Simulation summary

Y12Ni6Si (Im-3, no. 204) was studied in r²SCAN, where its site moments (Ni) equals 0.06 μB.
Within r²SCAN, HfMn2Ge2 (I4/mmm, no. 139) is found to have a site moments (Hf) of -0.16 μB, a site moments (Mn) of 2.61 μB and a site moments (Ge) of -0.07 μB.
Within r2SCAN+rVV10, Zr3TeI7 (P3m1, no. 156) is found to have a site moments (Zr) of 0.60 μB.
Within r2SCAN+rVV10, KCuUSe3 (Cmcm, no. 63) is found to have a site moments (Cu) of -0.05 μB and a site moments (U) of 2.01 μB.
ScTiCoRh (P4mm, no. 99) was studied in r²SCAN, where its site moments (Sc) equals -0.11 μB, its site moments (Ti) equals -0.16 μB, its site moments (Co) equals 1.43 μB and its site moments (Rh) equals 0.13 μB.
Within r2SCAN+U, CuFeF6 (Fm-3m) is found to have a site moments (Cu) of -1.18 μB and a site moments (Fe) of 3.96 μB.
Within r²SCAN, LiGdCl4 (I4_1/a, no. 88) is found to have a site moments (Gd) of 6.97 μB.
HfNbV4 (F-43m, no. 216) was studied in r²SCAN, where its site moments (Hf) equals 0.10 μB and its site moments (V) equals 0.26 μB.
Within r2SCAN+U, bastnäsite-(Ce) (cerium(III) carbonate fluoride) is found to have a site moments (Ce) of 0.95 μB.
Within r²SCAN, CrNi2Pd6 (C2/m, no. 12) is found to have a site moments (Cr) of 3.14 μB and a site moments (Ni) of -1.09 μB.
WNi14Al (P4/mmm, no. 123) was studied in r²SCAN, where its site moments (W) equals -0.09 μB.
CrSnO2 (R-3m, no. 166) was studied in r2SCAN+U, where its site moments (Cr) equals 2.51 μB.